Calculated properties

A Si atom (bonded to 3 O at 1.61 to 1.67 Å and 1 Si at 2.41 Å; 1.5 Å from the defect's centre; 4.2 Å into the amorphous SiO2 from the electrode's outer plane) at an O vacancy (4.1 Å into the amorphous SiO2 from the electrode's outer plane) in a stack of TiN(001)/a-HfO2/a-SiO2/TiN(001) with 1.7 nm⁻² of excess O was studied in PBEsol ΔSCF on r2SCAN geometries (remark: atoms' shifts narrowly missed their lab check; one small model of the interface; the stack has a lower, rebuilt form; the oxide's binding energies are probably too high), where its Si 2p XPS peak position in binding energy (EF = 0, calibrated to one measured peak) equals 102.98 eV.
The reaction O-H* + Si2Cl6 → O-Si(SiCl3)Cl2* + HCl (first ligand exchange; SiCl3 = trichlorosilyl) on hydroxylated anatase TiO2(001), with 4.7 terminal OH per nm² (1.28 nm² cell) was studied in rev-vdW-DF2//r2SCAN+rVV10 (remark: not checked against measurements; a more strongly bound state lies off this path), where its adsorption energy of the reactant before it reacts (negative values mean binding) equals -0.48 eV.
Within RPBE//rev-vdW-DF2, the reaction cyclo[C(CH)CHCHCHCH]* → cyclo[CCHCHCHCH]* + CH* on Si-terminated HfSi(210) (axes b < c < a) is found to have a barrier height from the adsorbed reactant to the transition state of 1.67 eV.
Within DD-r2SCAN, a substitutional Sb impurity next to a substitutional N impurity in diamond cubic Si [Fd-3m, cubic] (lowest-energy configuration for each charge state) is found to have a P_min (q = 0), lowest principal value of the elastic dipole tensor Pij (P > 0 for expansion) of -14.1 eV, an intermediate eigenvalue of the elastic dipole tensor in charge state 0 (positive for lattice expansion) of -14.1 eV and an elastic dipole tensor, max. principal value (q = 0, > 0 for expansion) of 7.8 eV.
Within transition-state theory on PBEsol, an individual Zn adatom at the Ru(0001) B-step with triangular microfacets (remark: the same calculation in r2SCAN+rVV10 missed its lab check on barriers) is found to have an adatom jump rate per path on the terrace at 25 °C of 3.1e+10 s⁻¹ and an adatom jump rate per path on the terrace at 100 °C of 7e+10 s⁻¹.
Within HSE06, interstitial H near the interface of nitrided SiO2 on Si0.75Ge0.25(110) strained to Si (0.5 Å from interface 1 in a-SiO2, bonded to 1 N for q = +1 and to 1 Si for q = -1) (remark: one site in one model) is found to have a net spin moment, q = -1 of 0.00 μ_B, a d(H–Si), shortest bond of the H atom, q = -1 of 1.509 angstrom and an IAO charge on the hydrogen atom (q = -1) of -0.18 e.
V_Si near the SiO2/Si0.5Ge0.5(001) interface (Si0.5Ge0.5 pseudomorphic to Si) (0.9 Å into the Si0.5Ge0.5 from interface 1, at a site bonded to 1 Ge + 2 O + 1 Si, Fermi level at the VBM of Si0.5Ge0.5, against Si) was studied in HISS (remark: one site in one model; the defect moves or rebonds away from this site; not converged with the cell's size; not checked against measurements), where its formation energy of the defect with charge q = 0 equals 1.13 eV.
Within r2SCAN+rVV10, the band of the bend of OH bonded to two Al (mixed with the bend of OH bonded to two Al and Mo; the highest in wavenumber of 7 such; one mode per cell) at the reacting site before the step O-H* + (O)2MoF4* → (O)3MoF3* + HF (earlier: MoF6 binds at O-H and loses F as HF, then the grafted group loses F as HF to another O-H) on hydroxylated (0001) surface of α-Al2O3 at a bridging OH coverage of 15.3 nm⁻² (in-plane cell area of 1.4 nm²) (remark: such values missed their lab check in r2SCAN+rVV10) is found to have a harmonic normal-mode frequency of 1055 1/cm and a harmonic frequency with H replaced by D of 778 1/cm.
Si-site Cr in Si2N2O [Cmc21, orthorhombic] (charge -1, spin 3/2, about C1 symmetry, nucleus: Si with 1 O at 1.63 Å and 3 N at 1.68 to 1.74 Å, 3.17 Å from the atom with the most spin) was studied in PBEsol on HSE06 geometries (remark: the isotropic part lacks core polarization), where its isotropic part of the ²⁹Si hyperfine tensor equals -13.3 MHz and its anisotropic ²⁹Si hyperfine constant b (A∥ = a + 2b) equals -0.80 MHz.
Within r2SCAN on r2SCAN+rVV10 geometries, the reaction P-O + CH3OH → P-OCH3 + H-O of one molecule with one P-O bond in phosphorus-doped oxide (PSG) with 1 P per 8 Si (Si32P4O74 cell) (at one 1.58 Å bond between the attacked P (bonded to 4 O) and the leaving O (bonded to 1 P and 1 Si, bond angle 137°), selected for its low transition state) (remark: the same calculation in r2SCAN+rVV10 missed its lab check on reaction energies; the glass is a bond-switching model) is found to have a net reaction energy E_rxn (reference: molecule in vacuum and empty glass matrix, negative values favorable) of 0.00 eV.
monoclinic (P21/c) Hf0.5Zr0.5O2 with La on 6.25% of the cation sites and H on 3.12% of the anion sites (stress-free, one quasi-random Hf15Zr15La2O62H2 cell) was studied in LDA, where its average clamped static dielectric constant equals 19.0, its smallest eigenvalue of the static εr tensor at zero strain change equals 15.8, its intermediate principal static dielectric constant at constant strain equals 19.8 and its largest principal low-frequency dielectric constant, clamped (fixed strain) equals 21.5.
the gas-phase reaction CoCp(CO) + Si(OH)3(Si(OH)3) → Co(Si(OH)3)2Cp(CO) (second reactant: a molecular model of an oxygen vacancy, which is an Si-Si bond; surface modeled: silica) was studied in PBE0-D3(BJ) on a saddle from the learned potential OrbMol-v2 (remark: not checked against measurements; DFT didn't confirm this saddle), where its electronic energy of the step 2 of 2 transition state on the triplet surface relative to separated reactants equals -21.6 kJ mol⁻¹.
the dissociation of adsorbed Ta(CH3)3(NH2)Cl2 to adsorbed Ta(CH3)3Cl2 and NH2 on N-terminated ε-TaN(10-11) was studied in harmonic transition-state theory on optB88-vdW//rev-vdW-DF2 (remark: the same calculation in rev-vdW-DF2 missed its lab check on barriers; the barrier may be too low, as DFT didn't follow the whole path), where its 300 °C reverse rate constant per site at unit coverages, log10(k/s⁻¹) equals -2.9.
Within r2SCAN on an unrelaxed geometry taken from a crystal, gaseous Ir(thd)3 (from the crystal with space group C2/c, 4 formula units per primitive cell, hypothetical packing copied from the Sc analogue, an ordered model of a disordered crystal) is found to have an E(S = 1) − E(S = 0) of 174 kJ mol⁻¹.
Within r2SCAN+rVV10 with HSE06 band edges, Cd-site Ca in hexagonal CdSe (chemical potentials referenced to the elemental phases) (remark: not checked against measurements) is found to have a formation energy with the Fermi level at midgap of -2.35 eV and a most stable charge state with the Fermi level at midgap of 0.00 e.
The reaction O-H* + InMe3 → O-InMe2* + CH4 (first ligand exchange) on hydroxylated rutile SnO2(110) with 4.7 on-top OH and 4.7 bridging OH per square nanometre (A = 1.29 nm² per surface cell) was studied in RPBE//r2SCAN+rVV10 (remark: not checked against measurements; other bonds change too; sensitive to the slab's thickness), where its reaction energy from separated reactants to separated products equals -1.29 eV, its energy of reaction from isolated reactants to adsorbed products, before any product desorbs equals -1.19 eV and its desorption energy E_des (gaseous product) equals -0.10 eV.
Ti-site Ag in antiferrodistortive SrTiO3 (charge -2, spin 1/2, about Ci symmetry, nucleus: O with 1 Ti at 1.80 Å, 1 Ag at 2.15 Å and 3 Sr at 2.53 to 2.98 Å, 2.15 Å from the atom with the most spin, mean of 2 alike) was studied in r2SCAN on HSE06 geometries (remark: some of the distortion may be the host's own), where its ¹⁷O NQCC equals -1.92 MHz and its Voronoi atomic spin population ρ equals 0.068 electrons.
A Ta atom (in C8H24N4Ta; bonded to 4 N, and to 2 O of the surface) of the adsorbed product of the step O-H* + Ta(NMe2)5 → O-Ta(NMe2)4* + HNMe2 on amorphous Ta2O5 with 4.7 OH per nm² (coverage 0.79 per nm²) was studied in PBEsol ΔSCF on r2SCAN+rVV10 geometries (remark: its lab check passed, but had no case like this; one small patch, and a learned potential made the glass; the surface is metastable, as it has a lower form; its calibration, in a metal, may not carry over; the product may have lower forms; less sure for a transition metal in a compound), where its Ta 4f7/2 binding energy (referenced to the vacuum level of the adsorbate-free surface, calibrated to one measured line) equals 28.82 eV.
the gas-phase dissociation YCl2(OtBu) → YCl2 + OtBu was studied in CCSD(T)//ωB97X-D3(BJ) (remark: not checked against measurements), where its dissociation energy at 0 K equals 5.31 eV.
Within HSE06, an ordinary Ga–O bond near the interface between the Al2O3 film and the GaN(0001) surface (0.1 Å into the amorphous Al2O3 from interface 1, the Ga face, (0001), of GaN against Al2O3, total charge 0, reaction: among the atoms of Ga-O + HF, a step that breaks Ga-O, Al-F, O-H and Al-F and forms Ga-F, O-H, O-Al and O-Al) (remark: one path at one site in one model; a more direct path may be much lower; not checked against measurements) is found to have a transition-state energy relative to the isolated neutral site and gas-phase HF of 1.20 eV.
Within r²SCAN, extra O atom at an interstitial site near the amorphous HfO2/amorphous In2O3 interface (depth 0.3 Å in amorphous HfO2 measured from interface 2, bonds to 1 Hf and 2 O in the +2 charge state and to 3 Hf in the -2 state, Fermi energy at the VBM of a-In2O3, referenced to molecular O2) (remark: one site in one model; not converged with the cell's size; its depth differs with its charge; not checked against measurements) is found to have a formation energy of the defect with charge q = -1 of 1.78 eV.
Within transition-state theory on RPBE with r2SCAN+rVV10's prefactor, a P adatom on Mo(211) (remark: the same calculation in r2SCAN+rVV10 missed its lab check on barriers) is found to have a hop frequency per pathway in the easiest direction at 25 °C of 4300 s⁻¹, a hop frequency per pathway in the easiest direction at 100 °C of 280000 s⁻¹, a hop frequency per pathway in the easiest direction at 250 °C of 3.2e+07 s⁻¹ and a hop frequency per pathway in the easiest direction at 400 °C of 4.5e+08 s⁻¹.
Within ωB97X-D3(BJ), the gas-phase protolysis RhClI2 + HI → RhI3 + HCl is found to have a length of the reacting H–I bond in the second reactant of 1.61 angstrom and a Mayer bond order of the reacting H-I bond in the second reactant of 0.99.
Within r²SCAN, Ru hopping between interstitial positions in wurtzite BeO [P63mc, hexagonal] (path: the lowest for long-range travel within one plane, charge +1) (remark: a rival form or path lies close; the supercell may bias an open shell's anisotropy; a doubtful electronic state; it may have changed its form; not checked against measurements) is found to have an activation energy for migration under -2% biaxial strain in the (001) plane of 1.362 eV.